Rh4NiAu [No. 123]
functional: DFT-PBEsol
elastic constant C33: 320.8 GPa
elastic constant C44: 129.8 GPa
Poisson's ratio (Hill average): 0.313
longitudinal speed of sound in a polycrystal: 5.405 km/s
transverse speed of sound in a polycrystal: 2.820 km/s
elastic Debye temperature: 393.4 K

ZrNi2Si2 [I4/mmm]
functional: BLYP
formation energy: -0.65 eV/atom

Hg2SbPO4I2 [No. 6]
functional: DFT (LDA)
formation energy: -1.10 eV/atom

GaPbIO6 [No. 149], +0.5% biaxial strain in the (0001) plane
functional: GW (G0W0@HSE06)
theoretical smallest direct gap: 4.765 eV

Al4N3Sb [No. 25], on the lattice of Al4N3As
functional: DFT-r2SCAN
lowest optical phonon at the zone centre (negative if imaginary): 117.5 cm⁻¹

Mg2HgI6 [No. 12]
functional: r2SCAN+rVV10
remark: doubtful
hole mass (harmonic mean over directions): 1.728 m_e

HfPtO4 [No. 109]
functional: DFT-HSE06
theoretical band gap: 2.78 eV

AgCuCdGeSe4 [No. 82]
functional: PET-OMAD-S+D3(BJ) (machine-learned potential)
shear modulus (Hill average): 17.00 GPa
Young's modulus (Hill average): 46.93 GPa
elastic constant C11: 81.58 GPa
elastic constant C12: 60.95 GPa
elastic constant C13: 57.91 GPa
elastic constant C33: 73.04 GPa

Cs2LiTlCl6 [No. 225]
functional: GLLB-SC
theoretical smallest direct gap: 3.638 eV

Pt3Rh [No. 221], at 6 GPa
functional: HSE12s+SOC
remark: without LO-TO splitting
highest zone-center phonon frequency: 220 cm-1

TaNi4Cu [No. 216]
functional: DFT-PBEsol
lowest optical phonon at the zone centre (negative if imaginary): 77.05 cm⁻¹
electron-phonon coupling constant λ: 0.283
electrons' mean free path at 300 K: 4.728 nm

InAl2P2As [I-4m2]
functional: evGW@r2SCAN
theoretical smallest direct gap: 2.598 eV